Cd2Mg3ZnO6 (Cm) by CAM-B3LYP (remark: doubtful: it includes the strain energy of another functional's geometry) -> enthalpy of mixing ΔH_mix from the P21 end members CdZn2O3 and CdMg2O3 -3.954 meV per atom